Computed values

1. BaCu2O2 (I41/amd), Cu vacancy: r2SCAN with HSE06 band edges (remark: further charges may be stable) number of unpaired spins in charge state 0 1, number of unpaired spins in charge state -1 0.00